## amorphous In-Ga-Zn-O (In:Ga:Zn = 3:1:1), O atom (bonded to 3 In at 2.07 to 2.08 Å), pristine, quenched model 7
LAK on r2SCAN geometries results
remark: such values missed their lab check; a learned potential made the glass
quadrupole coupling C_Q of ¹⁷O: 5.13 MHz

## zircon (ZrSiO₄), C substituting for Si
HSE06 hybrid DFT results
remark: the host's gap may be too narrow
transition level above valence band (+1/0): 1.32 eV
transition level below conduction band (+1/0): 5.14 eV

## rutile GeO₂, Hg substituting for Ge, most stable configuration of each charge state
HSE06 hybrid DFT results
remark: the supercell may bias an open shell's anisotropy; it may have changed its form; not checked against measurements
change in formation energy at -2% biaxial strain in the (001) plane (charge -1, Fermi level at the valence band top): 517 meV

## ScAl [Pm3̄m], He interstitial, He dissolved from He gas into its most stable position, adjacent to 2 Sc
r2SCAN+rVV10 on rescaled r2SCAN geometries results
remark: not checked against measurements
solution energy (without zero-point energy): 2.91 eV
solution energy (with zero-point energy from r2SCAN): 3.01 eV

## N on Si's site with added H near the interface of nitrided SiO2 on Si(001), 7.6 Å from interface 1 on the Si side
TASK results
remark: one site in one model; one charge is only metastable; the passivant doesn't stay bonded at the defect; the same calculation in HSE06 missed its lab check
transition level above valence band of Si (+1/0): -0.81 eV

## alpha-Al₂O₃, C–vacancy defect pair (C_O–Va_O), net spin moment: 1 μB for charge -1, 0 μB for charge -2, metastable defect configuration for charge -1
DD-r2SCAN results
remark: such barriers missed their lab check, and real ones can be far lower
classical capture barrier from the configuration-coordinate curves (electron capture at charge -1): 1.19 eV
Marcus capture barrier (electron capture at charge -1): 1.22 eV

## loss of H⁺ and H₂O from [In(C₂HO₄)(H₂O)₅]²⁺ to give [In(C₂O₄)(H₂O)₄]⁺ in aqueous solution, ligand, in any protonation state: oxalate
PBE0-D3(BJ)/SMD//B3LYP-D4 with no outer waters and a literature proton hydration energy results
remark: the same calculation in ωB97M-V/SMD missed its lab check; the method's mean absolute error on like measurements is 4.1 log units
pKa at 25 °C: -4.2

## monoclinic HfO2 [P21/c], F on O's site next to Lu on Hf's site, charge +1, spin 1/2, on the O site with 3 Hf at a mean 2.08 Å, about C1 symmetry, nucleus: O with 3 Hf at 2.06 to 2.17 Å, 2.52 Å from the atom with the most spin
HSE06 hybrid DFT results
net p spin on the atom (in its PAW sphere): 0.146 electrons

## Al(C₂H₅)Cl* splitting into AlCl* and C₂H₅* on the (110) facet of D0₂₃-ZrAl₃, Al-terminated
optB88-vdW//rev-vdW-DF2 results
remark: the same calculation in rev-vdW-DF2 missed its lab check
activation barrier from the adsorbed reactant: 0.41 eV

## Al₂Sc [Fd3̄m], C–vacancy defect pair (Cᵢ–Va_Sc), in a hole beside the vacant site
RPBE + defect scattering theory results
remark: not checked against measurements
residual resistivity in the dilute limit: 39.6 μΩ cm per at.%

## bare Mo(110), band of the Mo-N stretch of NH2 bonded to Mo and N (mixed with the skeletal bend at NH bonded to two Mo and N; antisymmetric Mo-N stretch of NH bonded to two Mo and N; one mode per cell) at the reacting site after the step N2H4 → NHNH2* + H* (N2H4 dissociates at a bond to H), 1.1 nm² cell
rev-vdW-DF2 results
remark: the product may have lower forms
mean length of the stretching bonds: 2.276 Å

## alpha-GaN, Mg–Mg defect pair (Mg_Ga–Mg_Ga), charge -1, spin 1/2, about Cs symmetry, nucleus: Ga with 4 N at 1.92 to 1.97 Å, 4.53 Å from the atom with the most spin, mean of 2 alike
HSE06 hybrid DFT results
quadrupole coupling eQVzz/h of ⁶⁹Ga: -8.45 MHz
field-gradient asymmetry η: 0.53
net spin on the atom (in its Voronoi cell): 0.001 electrons
net s spin on the atom (in its PAW sphere): -0.001 electrons
net p spin on the atom (in its PAW sphere): 0.001 electrons
net d spin on the atom (in its PAW sphere): 0.001 electrons

## C grain-boundary diffusion in fcc Ir along the Σ5 (210)[001] symmetric tilt boundary
r2SCAN meta-GGA results
remark: this method missed its lab check
segregation energy from its most stable site in bulk Ir (negative if bound): -1.69 eV

## diamond cubic Si [Fd3̄m], Pt–C defect pair (Pt_Si–Cᵢ), net spin moment: 1 μB for charge +1, 0 μB for charge 0, metastable defect configuration for charge 0
r2SCAN meta-GGA results
remark: the same atoms are lower as another defect; this method missed its lab check
transition level above valence band (+1/0): 0.20 eV
transition level below conduction band (+1/0): 0.57 eV

## initially clean ZrN(100) after adsorption of 4.8 F atoms per nm², reaction 1/2 F2(g) → F(surface), periodic surface cell, 0.84 nm² in area
RPBE//r2SCAN+rVV10 results
remark: not checked against measurements
mean reaction energy (from zero up to this coverage): -4.62 eV
mean reaction energy (from 2.4 per nm² up to this coverage): -4.53 eV

## beta-Ga2O3 [C2/m], N on O's site next to S on O's site, in its lowest form at each charge
DD-r2SCAN results
remark: not checked against measurements
lowest principal value of the elastic dipole (positive if it expands the crystal) (charge +1, Fermi level at the valence band top): 6.2 eV
middle principal value of the elastic dipole (positive if it expands the crystal) (charge +1, Fermi level at the valence band top): 18.4 eV
highest principal value of the elastic dipole (positive if it expands the crystal) (charge +1, Fermi level at the valence band top): 18.9 eV

## initially bare In0.5Ga0.5As(110), after adsorbing 11.0 Cl per nm², 1.46 nm² cell
r2SCAN+rVV10 results
remark: a rebuilt layer, which a real surface needn't reach; from a provisional projection; the alloy is an ordered stand-in
mean ICOHP of the intact back bonds to As before the modification (surface In bonded to 1 Cl of the added atoms): -4.23 eV
mean ICOHP of the intact back bonds to As after the modification (surface In bonded to 1 Cl of the added atoms): -4.31 eV

## ZnO (wurtzite), Na content 25% and Al content 25% of cation sites, unstressed, disorder represented by a single Zn₂₄Na₁₂Al₁₂O₄₈ quasirandom cell
r2SCAN meta-GGA results
remark: not checked against measurements
longitudinal sound speed along c at open circuit: 6.43 km/s

## a-SiBCN (8 at.% H, Si₂₈B₂₄N₅₄C₈H₁₀ supercell), reaction Si-N + HBr → Si-Br + H-N of one molecule with one Si-N bond, at one 1.77 Å bond picked for a low transition state and for a low product, with the attacked Si bonded to 3 N and 1 C, and the leaving N to 1 H, 1 B and 1 Si at angles of 108° and 146° to the bond
r2SCAN+rVV10 results
remark: this method missed its lab check on reaction energies; the glass is a bond-switching model; other bonds change too; this glass's gap and easiest reactions may be those of defects; the molecule splits at another bond first
free energy of reaction (each gas at 1 bar, 25 °C): -0.62 eV
free energy of reaction (each gas at 1 bar, 400 °C): 0.01 eV
free energy of reaction (each gas at 1 bar, 900 °C): 0.83 eV

## wet-etch step in which aqueous HF₂⁻ breaks the Ga-N bond of the GaN cluster model GaCl₂(H₂O)-NHGa(OH)₂(H₂O), 3 extra explicit H2O, [etchant] = 1 M, incoming ligand coordinates to the metal first
B3LYP-D4/C-PCM results
remark: this method missed its lab check; the metal has fewer neighbors than in many solids, so may react far more easily than its film; the metal may hold too few waters; ωB97M-V's barriers on metals are below measured ones; forms with a further bridge, which can be much lower, were left out
Gibbs energy rise at 25 °C (between the two points that set ωB97M-V's barrier): 57.8 kJ/mol

## α-AlF₃(011̄2) decorated with a single added AlF₃ unit, reaction Al* + en(g) → Al(en)* (en = ethylenediamine) at the added Al atom (originally bonded to 5 F), periodic surface cell, 1.92 nm² in area
HSE06-D3(BJ)//r2SCAN+rVV10 results
remark: not checked against measurements
reaction energy of the ligand's uptake: -2.95 eV

## diamond-cubic Ge, Si–Li defect pair (Si_Ge–Liᵢ), at the measured lattice, charge +1, C2v symmetry, local vibrational mode: the 2nd highest of 6
DFT (PBEsol) results
harmonic wavenumber (64-site cell, one k-point): 382 cm-1

## reaction Pt(MeCp)(CH3)2* → Pt(CH3)2* + (MeCp)* on Si-terminated PtSi(011) (axes b < a < c)
RPBE//rev-vdW-DF2 results
activation barrier from the adsorbed reactant: 0.32 eV

## amorphous In-Zn oxide (In:Zn = 2:1), In atom (bonded to 5 O; 3.00 Å from the defect) at interstitial H (charge -1; as a hydroxyl; nearest metals Zn at 2.4 Å, In at 2.8 Å, In at 2.9 Å, In at 3.0 Å and In at 3.1 Å)
r2SCAN meta-GGA results
remark: such values missed their lab check, which had only other elements; a learned potential made the glass; metals trap two of the electrons, and in HSE06 such forms are almost never as stable as charge +1
quadrupole coupling C_Q of ¹¹⁵In: 381 MHz
field-gradient asymmetry η: 0.48